HSE06 on r2SCAN geometries predicts that a Zn atom (neighbours O at 1.91, 1.96, 1.99 and 2.05 Å; nearest metal Ga at 3.03 Å; 5.43 Å from the defect) at an O vacancy (charge +1; the missing O was bonded to 2 In and 1 Zn; nearest metals In at 2.1 Å, Zn at 2.5 Å, In at 2.5 Å, Ga at 3.1 Å and Ga at 3.6 Å) in a-InGaZnO4 at a low density of 4.75 g/cm³ (remark: a learned potential made the glass; this form is never the stable one in HSE06) has an atomic s spin population ρs in the PAW sphere of 0.002 electrons, a p component of the local spin magnetization in the PAW sphere of 0.002 electrons and a l = 2 spin population in the atom's PAW augmentation sphere of 0.001 electrons.